Computed values

Q: What does DFT (r2SCAN) give for YNb2B6 [P6/mmm]?
A: The electronic density of states at the Fermi level N(EF) is 0.23 per eV per atom.

Task: estimate the DFT (r2SCAN) result for Na5AuCl4 [I4/mmm].
Answer: band gap Eg neglecting spin-orbit coupling (r2SCAN) 2.34 eV

Q: What does DFT (r2SCAN) give for CaPdAgZn [R3m]?
A: The plasma frequency is 6.29 eV, the RMS Fermi velocity is 9.31 ×10⁵ m/s, the bulk resistivity × electron mean free path is 12.0 ×10⁻¹⁶ Ω m², the lowest plasma frequency ωp is 4.89 eV, the largest principal plasma frequency is 6.89 eV and the figure of merit ρλ along the optimal transport axis is 10.2 ×10⁻¹⁶ Ω m².

Task: estimate the DFT (r2SCAN) result for NaCuZnF6 [P-31c].
Answer: principal component of the electric field gradient at the sodium site -0.117 ×10²¹ V/m², sodium electric field gradient (EFG) asymmetry parameter 0.00, unsigned quadrupole coupling constant (QCC) of Na 0.294 MHz, highest zero-field quadrupole resonance frequency of the Na nuclei 0.147 MHz, principal component of the electric field gradient at the copper site -0.143 ×10²¹ V/m² and copper electric field gradient (EFG) asymmetry parameter 0.00

Q: What does DFT (r2SCAN) give for Sc5Rh4Cu [P4/mmm]?
A: The bare intraband plasma frequency ħω_p is 4.49 eV, the smallest principal Drude plasma energy ħω_p is 4.37 eV, the position of the lowest plasmon resonance is 11.47 eV, the negative of the ratio of the real to the imaginary part of the permittivity at 633 nm is 0.72, the percentage of solar radiation absorbed by an opaque slab is 40 % and the luminous transmittance T_lum for a 10 nm thin film is 48 %.

Q: What does r2SCAN+U shifted to the HSE06 gap give for Mg30ZnCoO32 [P4/mmm]?
A: The direct absorption edge (α = 1 μm⁻¹) is 6.40 eV, the calculated E_onset − Eg is 1.69 eV, the direct absorption edge (α = 10 μm⁻¹) is 6.65 eV, the direct absorption coefficient at 589 nm is 0.00 per μm and the ideal solar cell efficiency for a 0.5 μm thick absorber with direct absorption only is 0.0 %.

Q: What does DFT (r2SCAN) give for Zn3NF3 [Pm-3m]?
A: The shortest Zn–F bond length is 2.12 Å and the shortest Zn–N bond length is 2.12 Å.

Q: What does DFT (r2SCAN) give for BaEuAl4O8 [P-31m]?
A: The E_above_hull is 17 meV/atom, the cohesive energy per atom is 6.25 eV atom⁻¹ and the ρ is 4.59 g/cc.